## 4H-SiC, H–C complex (H_i–C_i), net spin 0 μB at charge +1 and 1 μB at charge 0
r2SCAN meta-GGA results
remark: such barriers missed their lab check, and real ones can be far lower
Marcus capture barrier (electron capture at charge +1): 0.88 eV
classical capture barrier from the configuration-coordinate curves (hole capture at charge 0): 0.20 eV
Marcus capture barrier (hole capture at charge 0): 0.17 eV

## α-quartz SiO2, vacancy–Sn complex (V_Si–Sn_Si), net spin 0 μB at charge 0 and 1 μB at charge -1
HSE06 hybrid DFT results
remark: a lower electronic state was found; the same atoms are lower as another defect; the carrier changes its orbital on the way; one vibration describes it poorly; such barriers missed their lab check, and real ones can be far lower
Marcus capture barrier (electron capture at charge 0): 0.32 eV
classical capture barrier from the configuration-coordinate curves (hole capture at charge -1): 0.08 eV
Marcus capture barrier (hole capture at charge -1): 0.01 eV

## wurtzite AlN (P63mc), Al-site As, net spin 1 μB at charge +1 and 0 μB at charge 0
HISS results
remark: one charge is never the lowest (negative U); one vibration describes it poorly; other motions may carry the capture; such barriers missed their lab check, and real ones can be far lower
Marcus capture barrier (electron capture at charge +1): 0.45 eV

## zinc-blende GaAs (F-43m), N on As's site next to a vacancy of As, net spin 0 μB at charge +3 and 1 μB at charge +2
HSE06 hybrid DFT results
remark: one charge is never the lowest (negative U); other motions may carry the capture; such barriers missed their lab check, and real ones can be far lower
Marcus capture barrier (electron capture at charge +3): 0.28 eV

## monoclinic HfO2, N–Ti complex (N_i–Ti_Hf), net spin 0 μB at charge +3 and 1 μB at charge +2, in a metastable form at charge +3
r2SCAN meta-GGA results
remark: such barriers missed their lab check, and real ones can be far lower
Marcus capture barrier (electron capture at charge +3): 1.75 eV

## diamond cubic Si (Fd-3m), Al on Si's site next to Al on Si's site, net spin 0 μB at charge 0 and 1 μB at charge -1
HISS results
remark: such barriers missed their lab check, and real ones can be far lower
Marcus capture barrier (electron capture at charge 0): 0.14 eV
Marcus capture barrier (hole capture at charge -1): 0.05 eV

## rutile TiO2 (P42/mnm), Ti-site Mo, net spin 2 μB at charge 0 and 3 μB at charge -1, in a metastable form at charge 0
DD-r2SCAN results
remark: the carrier changes its orbital on the way; depends on the cell's size; such barriers missed their lab check, and real ones can be far lower
Marcus capture barrier (electron capture at charge 0): 0.00 eV